| Crystal | Symmetry | System | Theory | Remark | Calculated VBM–CBM gap [eV] | expt. |
|---|---|---|---|---|---|---|
| Li2TaNbO6 | R3 | - | PBE | - | 4.15 | - |
| monoclinic CdAl4O7 | #15 | -1.2% uniaxial strain along [100] | PBE0@PBE | - | 5.63 | - |
| MgTaNbO6 | P42nm | +2.25% biaxial strain in the (001) plane, other dimensions held | HSE06@PBE | - | 4.29 | - |
| rhombohedral GeSb2S4 | #160 | +1% uniaxial strain along [0001], other dimensions held | PW91 | doubtful: the gap is so narrow that the bands may be crossed or inverted | 0.12 | - |
| Ga2AlP3 | I-4m2 | at 4 GPa | PBE0@PBE | - | 2.85 | - |
| tetragonal Cs2PbSnCl6 | #83 | - | HSE06@PBE | - | 1.95 | - |
| orthorhombic ZrTa2WC4 | #65 | - | PBEsol | - | 0.00 | - |
| cubic CrSi | #221 | - | PBE | - | 0.00 | CrSi (P213): band gap = 0 eV (metallic, no gap) |
| ZrTiS4 | P4/nbm | started as P4/nbm | GFN1-xTB (tight binding) | doubtful: the gap is so narrow that the bands may be crossed or inverted | 0.11 | - |
| orthorhombic ordered Sn0.375Si0.625 | #35 | +2% uniaxial strain along [100] | HSE06 | - | 0.41 | - |
| GaP | - | -1.2% biaxial strain in the (001) plane | PBEsol+D3 | - | 1.48 | GaP (F-43m): band gap = 2.2 eV (p-type) |
| trigonal ordered Na0.5Li0.5S | #156 | P3m1 order with 50% unlike pairs | HSE03 | - | 2.02 | - |